DFT results

HSE06 on r2SCAN+rVV10 geometries predicts that a 4-layer stack of InSe in AbbA BccB AbbA BccB stacking (sites lettered from the bottom, anions in capitals, in an applied vertical field D/ε0, positive upward, atoms held fixed) (remark: not checked against measurements) has a calculated bandgap at an external field of 0 V/nm of 1.506 eV and a calculated bandgap at an external field of 2 V/nm of 1.226 eV.
HSE06 on r2SCAN+rVV10 geometries predicts that a 3-layer stack of BN in Ab Bc Ab stacking (sites labeled bottom to top, uppercase for anions, external vertical electric field D/ε0, upward taken as positive, frozen geometry) (remark: not checked against measurements) has a calculated bandgap at an external field of 0 V/nm of 5.712 eV.